{"compound": "La8Bi3Te4Se", "space_group": "R-3m", "method": "r2SCAN+rVV10", "band centre from the Fermi level (filled shells, Se 4p) [eV]": -4.31}
{"compound": "NiZn6", "space_group": "Cmcm", "method": "r2SCAN", "states at the Fermi level [per eV per atom]": 0.26}
{"compound": "Ca2Ru2Si2C", "space_group": "C2/m", "method": "r2SCAN", "shear modulus [GPa]": 61.5, "Young's modulus [GPa]": 152, "Poisson ratio": 0.24, "density [g/cm³]": 4.80, "hydrostatic bulk modulus [GPa]": 95.7, "universal anisotropy index": 0.39}
{"compound": "RbCuGa2Br8", "space_group": "P-3", "method": "r2SCAN+rVV10", "energy of formation [eV per atom]": -1.04}